DFT results

## ordered In$_{0.5}$Ga$_{0.5}$AlO$_3$ in #146
GW (G₀W₀@PBE) results
calculated energy band gap: 4.82 eV